DFT results

Crystal; Symmetry; expt.; Theory; Result
triclinic FeGe4P4; P1, no. 1; -; r²SCAN; "density 5.01 g/cm3; decomposition energy ΔEd (compound minus competing phases) 72 meV/atom; atomization energy per atom 3.87 eV per atom"
orthorhombic calcium nickel silicide CaNiSi3; Cmmm, no. 65; -; r²SCAN; "density 3.65 g/cm3; atomization energy per atom 4.64 eV per atom; electronic DOS g(EF) 0.282 per eV per atom"
tetragonal rubidium potassium manganese nitride RbKMn2N2; P4mm, no. 99; -; r²SCAN; "density 2.77 g/cm3; decomposition energy ΔEd (compound minus competing phases) 85 meV/atom; atomization energy per atom 3.25 eV per atom; electronic DOS g(EF) 0.27 per eV per atom"
Ba2FeRuO6; I4/mmm; -; r2SCAN+U; density 6.76 g/cm3
trigonal Mn2TeO6; P-31m, no. 162; Mn2TeO6 (trirutile, P42/mnm): density = 5.69 g/cm³ (powder, 293 K, pycnometry); r2SCAN+U; "density 5.90 g/cm3; decomposition energy ΔEd (compound minus competing phases) 128 meV/atom; electronic DOS g(EF) 0.39 per eV per atom"
cubic Rh-Ni-Sn compound Rh2NiSn; Fm-3m, no. 225; -; GGA-PBE; "density 10.71 g/cm3; decomposition energy ΔEd (compound minus competing phases) 24 meV/atom; atomization energy per atom 5.08 eV per atom; electronic DOS g(EF) 1.43 per eV per atom"
rhombohedral rubidium actinium magnesium sulfide RbAcMg2S4; R-3m, no. 166; -; r2SCAN+rVV10; "density 3.66 g/cm3; decomposition energy ΔEd (compound minus competing phases) 126 meV/atom; atomization energy per atom 4.39 eV per atom"
Na2AgI4; Cm; -; r2SCAN+rVV10; "density 4.55 g/cm3; decomposition energy ΔEd (compound minus competing phases) 25 meV/atom; atomization energy per atom 2.50 eV per atom"
Mn3Sn; P63/mmc; -; GGA-PBE; "density 8.20 g/cm3; decomposition energy ΔEd (compound minus competing phases) 133 meV/atom; atomization energy per atom 3.59 eV per atom; electronic DOS g(EF) 0.27 per eV per atom"
orthorhombic Gd-Ir-Zn compound GdIr4Zn; Cmmm, no. 65; -; r²SCAN; "density 16.14 g/cm3; atomization energy per atom 5.97 eV per atom; electronic DOS g(EF) 1.10 per eV per atom"
LiNiVF6; P42nm; -; GGA-PBE; "density 3.78 g/cm3; decomposition energy ΔEd (compound minus competing phases) 27 meV/atom; atomization energy per atom 4.59 eV per atom"
AgHgSbSe3; Cmc21; -; r2SCAN+rVV10; "density 6.96 g/cm3; decomposition energy ΔEd (compound minus competing phases) 71 meV/atom; atomization energy per atom 2.64 eV per atom"